Calculated properties

Ag3Sn (P-6m2) by r2SCAN meta-GGA -> mean Bader effective charge QB of Ag -0.03 e, mean Bader effective charge QB of Sn 0.09 e
AsCGeSc₄ (I4mm) by r2SCAN meta-GGA -> mean Bader effective charge QB of Sc 1.58 e, mean Bader effective charge QB of Ge -2.14 e, mean Bader effective charge QB of C -2.25 e, mean Bader effective charge QB of As -1.94 e